{"formula": "wurtzite GaSb", "sg": "P6₃mc", "case": "(112̄0) facet, thickness t = 6.4 Å", "xc": "SevenNet-0 (machine-learned potential)", "surface energy σ [J/m2]": 0.3}
{"formula": "YHf2B6", "sg": "R-3m", "xc": "DFT-PBEsol", "bulk modulus B0 [GPa]": 230}
{"formula": "WN", "sg": "P63/mmc", "case": "Sb substituting for W (site 2 of 2), 1 in 16", "xc": "DFT-r2SCAN", "average DOS within approximately ±0.4 eV of the Fermi level [states/eV per atom]": 0.331}
{"formula": "intermetallic AlNbCo₆", "sg": "P4/mmm", "case": "neutral Al on the Nb site (AlNb), periodic cell with 32 atoms", "xc": "DFT (LDA)", "average DOS within approximately ±0.4 eV of the Fermi level [states/eV per atom]": 1.426, "spin polarization near the Fermi level [%]": -16.49, "highest spin moment of any atom [μ_B]": 0.622}